Computed values

| formula | symmetry | functional | calculated band gap Eg [eV] |
|---|---|---|---|
| Al5BiP2Sb2 | R3m | DFT (r2SCAN) | 0.34 |